Calculated properties

r2SCAN+rVV10 predicts that a P atom (bonded to 3 C) of gaseous triethylphosphine (PEt3) (isolated molecule) has a smallest bond length d(P–C) of 1.85 Å and a length of the longest phosphorus–carbon bond of 1.86 Å.